DFT results

the Pt2Ag3 (101) surface (space group I4/mmm, tetragonal) (11.0 Å thick film) was studied in r²SCAN, where its electron work function equals 4.7 eV.
The neutral point defect S_Br in a sheet of ZrSHBr (48-atom supercell) was studied in HLE17 (remark: doubtful), where its electron work function equals 8.3 eV.
Within r2SCAN+D3(BJ)-ATM+SOC, the Ti4TaN4 (100) surface (space group I4/m, tetragonal) (6.6 Å thick film) is found to have an electron work function of 2.9 eV.
Within r2SCAN+SOC, the Ti3InAl2 (110) surface (space group P4/mmm, tetragonal) (8.1 Å thick film) is found to have an electron work function of 4.1 eV.
the Mg2ScZn (100) surface (space group I4/mmm, tetragonal) (6.8 Å thick film) was studied in r2SCAN+D3(BJ), where its electron work function equals 3.7 eV.
the Sc6GeSe2S3 (010) surface (space group C2/m, monoclinic) (16.8 Å thick film) was studied in LDA, where its electron work function equals 3.4 eV.
the Co2NiAl3 (101) surface (space group P4/mmm, tetragonal) (10.7 Å thick film) was studied in r2SCAN+rVV10, where its electron work function equals 4.2 eV.
the C14 Mg2Lu (10-10) surface (space group P63/mmc, hexagonal) (10.2 Å thick film) was studied in HSE, where its electron work function equals 3.5 eV.